Within PBEsol on rescaled r2SCAN geometries, B bound to the Sc vacancy in scandium trialuminide in Pm-3m, #221 (remark: not checked against measurements; a site further from the vacancy may bind it more) is found to have a log10 of the vacancy-to-host-atom ratio at which half of the boron is trapped at 100 °C of -1.7, a log10 of the vacancy-to-host-atom ratio at which half of the boron is trapped at 400 °C of -1.5 and a log10 of the vacancy-to-host-atom ratio at which half of the boron is trapped at 800 °C of -1.4.
Within r2SCAN+rVV10 on rescaled r2SCAN geometries, B bound to the C vacancy in tantalum(IV) carbide in Fm-3m, #225 (remark: not checked against measurements) is found to have a log10 of the vacancy-to-host-atom ratio at which half of the boron is trapped at 100 °C of -62.1, a log10 of the vacancy-to-host-atom ratio at which half of the boron is trapped at 400 °C of -34.1 and a log10 of the vacancy-to-host-atom ratio at which half of the boron is trapped at 800 °C of -21.2.
Within PBEsol on rescaled r2SCAN geometries, B trapped at a vacancy of Si in RhSi in Pnma (remark: not checked against measurements) is found to have a log10 of the vacancy-to-host-atom ratio at which half of the boron is trapped at 100 °C of -36.5, a log10 of the vacancy-to-host-atom ratio at which half of the boron is trapped at 400 °C of -20.6 and a log10 of the vacancy-to-host-atom ratio at which half of the boron is trapped at 800 °C of -13.2.
Within r2SCAN+rVV10 on rescaled r2SCAN geometries, B bound to the Al vacancy in ruthenium monoaluminide in Pm-3m, #221 (remark: not checked against measurements; the lone vacancy reconstructs, with one Ru atom moved from its own site to a site of Al) is found to have a log10 of the vacancy-to-host-atom ratio at which half of the boron is trapped at 100 °C of -37.0, a log10 of the vacancy-to-host-atom ratio at which half of the boron is trapped at 400 °C of -20.6 and a log10 of the vacancy-to-host-atom ratio at which half of the boron is trapped at 800 °C of -13.1.
Within DFT-r2SCAN, B bound to the C vacancy in Ti2AlC in P63/mmc, #194 (remark: not checked against measurements) is found to have a log10 of the vacancy-to-host-atom ratio at which half of the boron is trapped at 100 °C of -27.1, a log10 of the vacancy-to-host-atom ratio at which half of the boron is trapped at 400 °C of -14.9 and a log10 of the vacancy-to-host-atom ratio at which half of the boron is trapped at 800 °C of -9.3.
B bound to the N vacancy in titanium(III) nitride in Fm-3m, #225 was studied in r2SCAN+rVV10 on rescaled r2SCAN geometries (remark: not checked against measurements), where its log10 of the vacancy-to-host-atom ratio at which half of the boron is trapped at 100 °C equals -79.6, its log10 of the vacancy-to-host-atom ratio at which half of the boron is trapped at 400 °C equals -43.9 and its log10 of the vacancy-to-host-atom ratio at which half of the boron is trapped at 800 °C equals -27.3.
Within PBEsol on rescaled r2SCAN geometries, B bound to the Al vacancy in nickel monoaluminide in Pm-3m, #221 (remark: not checked against measurements; the lone vacancy reconstructs, with one Ni atom moved from its own site to a site of Al) is found to have a log10 of the vacancy-to-host-atom ratio at which half of the boron is trapped at 100 °C of -39.6, a log10 of the vacancy-to-host-atom ratio at which half of the boron is trapped at 400 °C of -22.0 and a log10 of the vacancy-to-host-atom ratio at which half of the boron is trapped at 800 °C of -13.9.
Within PBEsol on rescaled r2SCAN geometries, B bound to the Si vacancy in titanium disilicide in Fddd, #70 (remark: not checked against measurements) is found to have a log10 of the vacancy-to-host-atom ratio at which half of the boron is trapped at 100 °C of -19.1, a log10 of the vacancy-to-host-atom ratio at which half of the boron is trapped at 400 °C of -10.9 and a log10 of the vacancy-to-host-atom ratio at which half of the boron is trapped at 800 °C of -7.1.